Computed values

We ran r²SCAN on Zr6In2C5 (R-3m) (no spin) and found that its ΔE$_{f}$ is -0.87 eV per atom.
We ran r²SCAN on C$_{4}$W$_{9}$ (R32, No. 155) and found that its ΔE$_{f}$ is 0.01 eV per atom.
We ran vdW-DF-cx on ScO(OH) (R-3m) and found that its ΔE$_{f}$ is -2.65 eV per atom. When ScO(OH) (orthorhombic) is measured, the formation enthalpy is -1093.3 kJ/mol (298 K).
When Ce6Pd16Al7 (Fm-3m) is calculated with r²SCAN, the ΔE$_{f}$ is -0.84 eV per atom.
When Ba$_{2}$La$_{12}$Ni$_{16}$Sb$_{3}$Sn$_{29}$Sr$_{2}$ (Cmm2, No. 35) is calculated with PBEsol, the ΔE$_{f}$ is -0.66 eV per atom.
We ran r²SCAN+rVV10 on Al$_{2}$InSb$_{3}$ (P6$_{3}$mc, No. 186) and found that its ΔE$_{f}$ is -0.21 eV per atom.
We ran r²SCAN on GeS$_{30}$Sc$_{4}$Zr$_{11}$ (C2/m, No. 12) and found that its ΔE$_{f}$ is -1.74 eV per atom.
We ran r²SCAN on NiTi2Mo14S31 (P1) and found that its ΔE$_{f}$ is -0.93 eV per atom.